Simulation summary

crystal; symmetry; system; method; remark; result; experiment
Hf₃IrAl₃Si₂; P6̄2m; -; DFT (r2SCAN); -; N(E) within ~0.2 eV of E_F 0.549 states/eV per atom; -
litharge (PbO); -; under uniaxial strain of +1.6% in the [100] direction; CAM-B3LYP; -; calculated electronic band gap 4.50 eV; unstrained PbO (litharge (α, tetragonal), P4/nmm): band gap = 1.9 eV
GeAs₂S₄; R3̄m; -; rVV10; without LO-TO splitting; top zone-centre optical mode 299 1/cm; -
Mg₂ZnCdSe₄; I4̄; -; vdW-DF-C09; -; electron effective mass 0.14 m0; -